First-principles data

Q: What does r2SCAN meta-GGA give for the (21-30) surface of SnTa4O11 (P6322)?
A: The specific surface energy is 1.16 J/m2.

Task: estimate the r2SCAN+rVV10 result for tetragonal lead(II) selenate(101) surface (I4$_{1}$/amd).
Answer: specific surface energy 0.41 J/m2

Q: What does r2SCAN meta-GGA give for trigonal Mg$_{2}$P$_{2}$Th (P-3m1)?
A: The total magnetic moment per atom is 0.00 μ_B/atom.

Q: What does r2SCAN meta-GGA give for trigonal Cl$_{2}$Fe$_{3}$MnSiTe$_{2}$ (P3m1)?
A: The atomic volume is 22.0 Å^3/atom.